{"compound": "decomposition of chemisorbed or physisorbed CH2C(CH)NCCHN to surface-bound CH2C(C)NCCHN and H on Co/Si-terminated CoSi2(110)", "method": "optB88-vdW//rev-vdW-DF2", "remark": "the same calculation in rev-vdW-DF2 missed its lab check", "activation barrier from the adsorbed reactant [eV]": 1.55}